DFT results

crystal, space group, system, theory, remark, result
short-circuited HfN(111)/ZrO₂(001)/HfN(111) capacitor with a polar Pca2_1 film and Hf-terminated electrodes, -, "t = 8 cation layers, B1 HfN strain-matched to the film, abrupt monodomain model, P = 0 for cubic fluorite, P pointing from the first layer to the last", r2SCAN+rVV10, not checked against measurements, local density of states at the Fermi energy in cation plane 1 0.27 per eV per cation; local density of states at the Fermi energy in cation plane 2 0.022 per eV per cation; local density of states at the Fermi energy in cation plane 3 0.0030 per eV per cation; local density of states at the Fermi energy in cation plane 4 0.0020 per eV per cation; local density of states at the Fermi energy in cation plane 5 0.0087 per eV per cation; local density of states at the Fermi energy in cation plane 6 0.091 per eV per cation
bond-breaking step that turns adsorbed SiICH₂CHCH₂ into adsorbed SiCH₂CHCH₂ plus iodine adatom on Ni/Si-terminated NiSi(111), -, -, r2SCAN+rVV10//rev-vdW-DF2, the same calculation in rev-vdW-DF2 missed its lab check; the surface itself rearranges; the saddle has no imaginary mode on a rigid slab, Ea from the adsorbed reactant 0.03 eV
glassy Ga₂O₃, -, "Ga atom (bonded to 5 O; 3.44 Å from the defect) at interstitial H (charge -1; as H on metal; nearest metals Ga at 1.5 Å, Ga at 2.9 Å, Ga at 2.9 Å, Ga at 3.0 Å and Ga at 3.0 Å)", LAK on r2SCAN geometries, such values missed their lab check; a learned potential made the glass; usually not the lowest form at this charge; includes a lasting rearrangement of the glass, ⁷¹Ga C_Q -24.1 MHz
tetragonal RhIn₃, No. 136, r2SCAN-relaxed structure, DFT-HSE06, -, "product of bulk resistivity and electron mean free path for current along a, with constant mean free path 47.6 ×10⁻¹⁶ Ω m²; c-axis ρ₀λ figure of merit in the constant-mean-free-path approximation 34.5 ×10⁻¹⁶ Ω m²; ρ×λ figure of merit (constant mean free path, from the isotropic average of the conductivity tensor) 42.2 ×10⁻¹⁶ Ω m²"